Within r2SCAN+U, the (100) surface of Sr3Fe2WO9 (space group C2/m) (ending in O over O, from the bulk band edges) is found to have an electron affinity χ of 3.8 eV.

Within r2SCAN+U, a (0 0 1) slab of rubidium chromium fluoride Rb$_2$CrF$_5$ (space group Pnma, no. 62) (top layer Rb, then F, from the bulk band edges) is found to have an electron affinity χ of 0.9 eV.

Within HSE06, Au$_2$BaGeS$_4$(0 1 0) (space group C222$_1$, no. 20) (top layer Ba, then 2 S, from the bulk band edges) is found to have an electron affinity χ of 1.9 eV.

C$_{12}$H$_8$FeN$_{10}$(2 0 $\bar{1}$) (space group C2/m, no. 12) (top layer H, then H (out of NH), C, C (out of CH), H, half a layer of C, C, H (out of CH), N, N, N (out of NH), 2 C, 2 N and Fe, from the bulk band edges) was studied in HSE06, where its electron affinity χ equals 1.1 eV.